Computed values

With HSE, we obtain for an Al dopant on a Hf site in HfZrO<sub>4</sub> (HZO) (#7) (polar orthorhombic phase, Hf and Zr in alternate (001) planes, charge 0, spin 1/2, about C1 symmetry, nucleus: Zr with 7 O at 2.01 to 2.40 Å, 2.4 Å from the atom with the most spin) (remark: a lower, rearranged state exists; the isotropic part lacks core polarization) an axial ⁹¹Zr hyperfine coupling b (A∥ = a + 2b) of -0.33 MHz.
Calculations on an O vacancy in m-zirconium dioxide (charge -1, spin 1/2, on the O site with 4 Zr at a mean 2.21 Å, about C1 symmetry, nucleus: Zr with 6 O at 2.11 to 2.22 Å, 3.31 Å from the atom with the most spin) with r²SCAN on HSE06 geometries (remark: hardly checked against measurements for such a metal; the orbital term is left out, and may be large; the isotropic part lacks core polarization; in a test radical the isotropic part was over 25% off the all-electron value) yield an axial ⁹¹Zr hyperfine coupling b (A∥ = a + 2b) of -7.65 MHz.